- monoclinic NaTlIn2Cl4 (space group P2/m): r2SCAN+rVV10 volume 29.3 Å³ per atom
- rhombohedral La6BiSe12 (space group R-3): DFT (r2SCAN) (remark: without LO-TO splitting) highest zone-center phonon frequency 187 cm⁻¹
- monoclinic Ru2RhAl (space group P2/m): DFT (r2SCAN) density 10.10 g/cm³, mean distance to the nearest neighbour 2.641 Å, lattice constant a 4.523 Å, lattice constant b 2.730 Å, lattice constant c 4.614 Å, β of the conventional cell 106.7 °
- trigonal CsRbSF6 (space group P3m1): hybrid DFT (HSE06) lowest optical phonon at the zone centre (negative if imaginary) -32.56 cm⁻¹
- hexagonal NaBeAs (space group P63/mmc): DFT (r2SCAN) lattice constant a 3.813 Å, lattice constant c 8.846 Å, density 3.188 g/cm³, mean distance to the nearest neighbour 2.508 Å, shortest distance from Be to another atom 2.201 Å [expt.: a = 3.82, c = 8.948 Å (Ni2In type, X-ray diffraction), density 3.16 g/cm³ (Ni2In type, directly measured density)]
- tetragonal Ba2GaO4 (space group I4/mmm): DFT (r2SCAN) (remark: doubtful: two programs disagree under PBEsol) lattice constant c 13.20 Å
- orthorhombic MgScCu (space group Cmcm): HISS theoretical band gap 0.00 eV
- orthorhombic Pt2CuAl (space group Pmmm): DFT-LDA formation energy -0.70 eV per atom